DFT results

Task: estimate the r2SCAN result for monoclinic ordered Ga0.25Al0.75N [Cm].
Answer: Frohlich mass (hole) 1.9 m_e and Frohlich mass (electron) 0.29 m_e

Task: estimate the r2SCAN result for monoclinic CaSc2Se4 [P2/m].
Answer: Frohlich mass (hole) 0.50 m_e and Frohlich mass (electron) 0.60 m_e

Task: estimate the r2SCAN result for monoclinic La2O6PtZn [P21/c].
Answer: Frohlich mass (hole) 2.0 m_e and Frohlich mass (electron) 1.2 m_e

Task: estimate the r2SCAN result for monoclinic Ge2O6Ti [C2/c].
Answer: Frohlich mass (hole) 3.3 m_e and Frohlich mass (electron) 2.2 m_e

Task: estimate the r2SCAN result for tetragonal BMg3N3 [P4/mmm] (remark: By 300 K the gap moves by over half of itself, which is too much for a theory of second order).
Answer: Frohlich mass (hole) 2.4 m_e and Frohlich mass (electron) 0.32 m_e

Q: What does r2SCAN give for rhombohedral ordered Mg0.5Cd0.5Se [R3m]?
A: The Frohlich mass (hole) is 0.80 m_e and the Frohlich mass (electron) is 0.16 m_e.

Task: estimate the r2SCAN result for orthorhombic MgSb2Sr2 [Cmc21].
Answer: Frohlich mass (hole) 0.60 m_e and Frohlich mass (electron) 0.37 m_e

Task: estimate the r2SCAN result for pyrochlore O7Sc2Si2.
Answer: Frohlich mass (hole) 2.4 m_e and Frohlich mass (electron) 5.2 m_e

Q: What does r2SCAN give for trigonal Mg3Nb6O11 [P-3m1] (remark: By 300 K the gap moves by over half of itself, which is too much for a theory of second order)?
A: The Frohlich mass (hole) is 1.9 m_e and the Frohlich mass (electron) is 1.3 m_e.

Q: What does r2SCAN give for FeAl3 [P42/mnm]?
A: The Frohlich mass (hole) is 0.65 m_e and the Frohlich mass (electron) is 1.0 m_e.

Q: What does r2SCAN give for OZn?
A: The Frohlich mass (hole) is 1.5 m_e and the Frohlich mass (electron) is 0.20 m_e.

Task: estimate the r2SCAN result for CaMg2As2 [P-3m1].
Answer: Frohlich mass (hole) 0.43 m_e and Frohlich mass (electron) 0.56 m_e